wurtzite GaN [P63mc], Li on Ga's site next to Mn on Ga's site, charge 0, spin 1, about Cs symmetry, nucleus: Mn with 4 N at 1.71 to 1.84 Å, part of the defect and with the most spin | r²SCAN on HSE06 geometries (remark: transition-metal guests' couplings missed their lab check; the orbital term is left out, and may be large) | isotropic ⁵⁵Mn hyperfine coupling a -60.7 MHz | axial ⁵⁵Mn hyperfine coupling b (A∥ = a + 2b) -22.7 MHz